{"formula": "TaN (tantalum nitride)", "sg": "No. 187", "case": "isostructural with WC, tensile axis [2-1-10], superposed isotropic pressure held at 8 GPa, remaining stresses relaxed, stress and strain with respect to the hydrostatically compressed crystal", "xc": "RPBE", "true stress at 15% tensile strain [GPa]": 55.3, "true stress at 17.5% tensile strain [GPa]": 59.4, "true stress at 20% tensile strain [GPa]": 62.1, "true stress at 22.5% tensile strain [GPa]": 63.1, "true stress at 25% tensile strain [GPa]": 63.1, "true stress at 26.2% tensile strain [GPa]": 62.9}
{"formula": "hydroxylated monoclinic HfO2(001), with 7.6 bridging OH per nm²", "case": "reaction O-H* + ZrCl4 → O-ZrCl3* + HCl (first ligand exchange), slab area 1.06 nm² per cell", "xc": "r2SCAN+rVV10", "TS bond length of the new H-Cl bond [angstrom]": 1.41, "TS bond length of the new Zr-O bond [angstrom]": 2.08, "TS bond length of the scissile O-H bond [angstrom]": 1.40, "TS bond length of the scissile Zr-Cl bond [angstrom]": 3.00, "lower bound on the imaginary barrier frequency ω‡ [cm-1]": 240}
{"formula": "Si (silicon)", "case": "lattice vacancy (V_Si), total spin moment of 0 μB in the 0 charge state and 1 μB in the -1 charge state", "xc": "HISS", "remark": "the spin is unsure; a lower electronic state was found; such barriers missed their lab check, and real ones can be far lower", "E_b (Marcus), electron capture, q = 0 [eV]": 0.07, "ΔE_b for h⁺ capture (Marcus), initial charge state -1 [eV]": 0.52}
{"formula": "reaction Ru(Me-amd)2(CO)2* → Ru(Me-amd)(CO)2* + Me-amd* on Ru(0001) precovered with 5.0 H per nm²", "case": "1.59 nm² cell, Me-amd: N,N'-dimethylacetamidinate", "xc": "harmonic transition-state theory on RPBE//rev-vdW-DF2", "remark": "the search may have missed a lower arrangement of the layer; DFT didn't follow the whole path; may be too fast, as any rise to the separated fragments isn't counted", "log10 of the forward rate constant in s⁻¹ at 200 °C": 12.6, "log10 of the forward rate constant in s⁻¹ at 300 °C": 12.8, "log10 of the forward rate constant in s⁻¹ at 400 °C": 12.9, "log10 γ (reaction probability per gas-phase collision with the surface, no blocking by the layer, 300 °C)": -10.5}
{"formula": "NF3 adsorbate on the clean (111) surface of copper", "case": "adsorbed without dissociation, 1.14/nm²", "xc": "r2SCAN+rVV10", "remark": "this method missed its lab check; at best metastable, as a reacted form is lower in r2SCAN+rVV10", "ΔE_ads (negative means binding) [eV]": -0.22}
{"formula": "self-trapped holes (a peroxide at charge +2) in amorphous In-Ga oxide (In:Ga = 1:5)", "case": "on atoms within a few Å of an O site at the top of the valence band, originally bonded to Ga at 1.84 Å, Ga at 1.89 Å, Ga at 1.95 Å", "xc": "HSE06", "remark": "a learned potential made the glass; not checked against measurements, and a related check on crystals missed; a single hole may be bound too weakly; one site in one model", "transition level ε(+2/+1) measured down from the CBM [eV]": 1.58, "donor ionization energy (+1/0) [eV]": 2.42, "transition level ε(+2/+1) measured from the VBM [eV]": 1.55, "transition level ε(+1/0) measured from the VBM [eV]": 0.72}
{"formula": "Co at the coincidence interface of Cu(111) with Al-terminated α-Al2O3(0001)", "case": "most stable site, one solute atom per 0.72 nm², matched at 13:4 surface cells, rotated by 13.9°, Al2O3 strained by -4.2% and -4.2%", "xc": "r2SCAN", "remark": "an idealized interface, with no sites tried inside the Al2O3", "nearest O neighbor distance of the Co solute [angstrom]": 2.00, "nearest Cu neighbor distance of the Co solute [angstrom]": 2.28, "nearest Al neighbor distance of the Co solute [angstrom]": 2.63, "QTAIM charge of the Co solute [e]": 0.54, "Hirshfeld magnetic moment of the Co solute [μB]": 1.84, "Voronoi cell volume of the Co solute [Å^3]": 11.6}
{"formula": "nitrogen incorporated in place of oxygen in an amorphous Ga-Zn-O network (Ga-to-Zn ratio of 1 to 1)", "case": "in place of an O atom that was bonded to Ga at 1.84 and 1.86 Å and Zn at 1.94 Å, Fermi level at the bottom of the conduction band, with 1/2 N2 and 1/2 O2 as references", "xc": "HSE06", "remark": "a learned potential made the glass; not checked against measurements, and a related check on crystals missed; a single hole may be bound too weakly; one site in one model", "E^f (q = 0) [eV]": 4.53}
{"formula": "a-SiO2 (4.1 OH/nm²)", "case": "reaction C3H9OSi* + H* → C3H10OSi at a full inhibitor layer of (dimethylamino)trimethylsilane (bound by SiMe3(NMe2) + H* → SiC3H9* + C2H7N; 2.8 per nm²), simulation cell cross-section 1.45 nm²", "xc": "transition-state theory on HSE06-D3(BJ)//r2SCAN+rVV10", "remark": "r2SCAN+rVV10 missed its lab check on layers' densities and losses; a lower path may exist; an unconfirmed saddle; one patch of a glass that a learned potential made; the slab has a lower form; with estimated vibrations", "Arrhenius parameter E_a for the forward rate constant at 250 °C [eV]": 1.63, "250 °C rate constant in the forward direction, as log10(k/s⁻¹)": -2.2, "log10 of the rate constant of the reverse reaction in s⁻¹ at 250 °C": 11.2}
{"formula": "clean (110) surface of tungsten", "case": "tetrakis(dimethylamido)hafnium adsorbed, simulation cell cross-section 1.13 nm²", "xc": "r2SCAN+rVV10", "change in surface dipole moment per simulation cell upon adsorption (positive when its positive end faces outward) [e Å]": 1.14, "work function change ΔΦ on adsorption [eV]": -1.82, "ZPVE contribution to the adsorption energy [eV]": 0.04, "entropy of adsorption in the harmonic approximation at 250 °C and 1 bar [J/(mol K)]": -305}
{"formula": "gas-phase reaction SiH3(CH2tBu) → SiH3 + CH2tBu", "xc": "ωB97M-V//PBE0-D3(BJ)", "bond-breaking enthalpy at 298 K [kJ mol⁻¹]": 362.2, "Gibbs free energy of reaction at 298 K and 1 bar [kJ mol⁻¹]": 308, "Gibbs free energy of reaction at 500 K and 1 bar [kJ mol⁻¹]": 271, "Gibbs free energy of reaction at 700 K and 1 bar [kJ mol⁻¹]": 233}
{"formula": "amorphous In-Ga-Zn oxide (In:Ga:Zn = 5:1:6)", "case": "Zn atom (bonded to 4 O; 2.70 Å from the defect) at interstitial H (charge -1; as a hydroxyl; nearest metals In at 2.6 Å, Zn at 2.6 Å, In at 2.7 Å, Zn at 2.7 Å and In at 2.8 Å)", "xc": "HSE06 on r2SCAN geometries", "remark": "such values missed their lab check; a learned potential made the glass; the structure isn't a minimum in HSE06; it may ionize in a larger cell; metals trap two of the electrons, and in HSE06 such forms are almost never as stable as charge +1", "C_Q(⁶⁷Zn) [MHz]": 39.8}
{"formula": "the gas-phase reaction Si(OMe)3(OiPr) → Si(OMe)2(OiPr) + OMe", "xc": "r2SCAN-D4//PBE0-D3(BJ)", "remark": "not checked against measurements", "bond-breaking enthalpy at 298 K [kJ mol⁻¹]": 481.2}
{"formula": "InGaZnO4 in a low-density amorphous state at 5.24 g/cm³", "case": "O atom (bonded to 2 In and 2 Zn; 3.58 Å from the defect) at an O vacancy holding two H (charge +2; as one H on metal and a hydroxyl; the missing O was bonded to 1 In, 1 Ga and 1 Zn; nearest metals Ga at 1.6 Å, Zn at 2.0 Å, Zn at 3.0 Å, In at 3.0 Å and In at 3.6 Å)", "xc": "r2SCAN", "remark": "such values missed their lab check; a learned potential made the glass; the sign means little, as η is near 1", "¹⁷O QCC (C_Q) [MHz]": 2.84, "η (EFG)": 0.93}
{"formula": "gas-phase dissociative electron attachment e⁻ + ZnH(OtBu) → ZnH⁻ + OtBu", "xc": "B2GP-PLYP-D3(BJ)//ωB97X-D3(BJ)", "remark": "not checked against measurements", "thermochemical threshold E_th(0 K) [eV]": 3.18}
{"formula": "aqueous conversion of [WO3(H3SiO4)]⁻ (tetrahedral, singlet, ligand bound by 1 O, protonated at O ×3) to [WO2(H3SiO4)(OH)2]⁻ (square pyramidal, singlet, ligand bound by 1 O, protonated at O ×3)", "case": "balanced by liquid water; ligand, in any protonation state: silicate", "xc": "ωB97M-V/SMD//B3LYP-D4 with no outer waters", "remark": "not checked against measurements", "ΔG⦵ at 25 °C [kJ mol⁻¹]": 9.8}
{"formula": "CsCl-type NiAl(110) with one surface Ni vacancy per cell", "case": "surface cell area 93 Å²", "xc": "r2SCAN", "remark": "not checked against measurements", "fraction of reflected electrons with conserved in-plane wavevector": 0.77, "interband reflection probability of electrons": 0.06}
{"formula": "reaction Ti(CH3CH(CH3)O)2* → Ti(CH3CH(CH3)O)(CH3C(CH3)O)* + H* on Si-terminated C54-TiSi2(111)", "xc": "r2SCAN+rVV10//rev-vdW-DF2", "remark": "this method puts whole depositions too far uphill", "ΔE_rxn (species adsorbed separately) [eV]": 0.43}
{"formula": "RuAl (ruthenium aluminide)", "sg": "No. 221", "case": "W diffusion by exchange with a vacancy, Al sublattice, paired with V_Al, rich limits at the elemental references or the onset of spontaneous vacancy formation, other compounds not considered", "xc": "RPBE on r2SCAN geometries", "remark": "the same calculation in r2SCAN missed its lab check; the vacancy wasn't relaxed in its final electronic state; diffusion in real samples may be far faster", "activation energy of diffusion with equilibrium vacancies, Ru-rich [eV]": 6.50, "activation energy of diffusion with equilibrium vacancies, Al-rich [eV]": 7.76}
{"formula": "TiCl4 adsorbed on fluorinated wurtzite ZnO(0001), with 5.6 bridging F per nm²", "case": "adsorbed without dissociation, 0.92/nm²", "xc": "r2SCAN+rVV10", "remark": "partly dissociated, with a bond stretched by over 18%; the slab has an unscreened polarization field; a bond of the surface opens", "adsorbate net charge from Bader analysis [e]": -0.28, "vacuum level shift upon adsorption [eV]": 0.42}
{"formula": "three-coordinated Si dangling-bond site (all three neighbours O) near the interface of SiO2 on a Si(001) substrate, interface model 2", "case": "2.6 Å into the amorphous SiO2 from interface 1, total charge 0, reaction: Si-H + H2O → Si-OH + H2", "xc": "r2SCAN+rVV10", "remark": "one path at one site in one model; the products have a lower arrangement; not checked against measurements", "E_final − [E(isolated neutral passivated site) + E(H2O, gas)] [eV]": -1.26}
{"formula": "gas-phase reaction YCl3(OH2) → YCl3 + H2O", "xc": "a collision-limit estimate on r2SCAN-D4//PBE0-D3(BJ)", "remark": "not checked against measurements", "log10 of the upper limit to the high-pressure-limit rate constant (s⁻¹) at 200 °C": 3.7, "log10 of the upper limit to the high-pressure-limit rate constant (s⁻¹) at 300 °C": 5.9, "log10 of the upper limit to the high-pressure-limit rate constant (s⁻¹) at 400 °C": 7.4}
{"formula": "gas-phase dissociative electron attachment e⁻ + GaMe2(OMe) → GaMe(OMe) + CH3⁻", "xc": "CCSD(T)//ωB97X-D3(BJ)", "remark": "not checked against measurements", "thermochemical threshold E_th(0 K) [eV]": 3.18}
{"formula": "gaseous SiF(SH)⁺", "case": "doublet, cation of: fluoro(sulfanyl)silicon", "xc": "ωB97X-D3(BJ)", "harmonic frequency 1 of 6 (lowest to highest) [cm-1]": 214, "harmonic frequency 2 of 6 (lowest to highest) [cm-1]": 322, "harmonic frequency 3 of 6 (lowest to highest) [cm-1]": 554, "harmonic frequency 4 of 6 (lowest to highest) [cm-1]": 798, "harmonic frequency 5 of 6 (lowest to highest) [cm-1]": 1019, "harmonic frequency 6 of 6 (lowest to highest) [cm-1]": 2684}